Computed values

Formula & Space group & System & Functional & Surface energy [J/m2] \\
\hline
Pt2GeSi & P2_1/m & (010)-oriented surface, 7.3 Å thick & DFT-PBEsol & 1.52 \\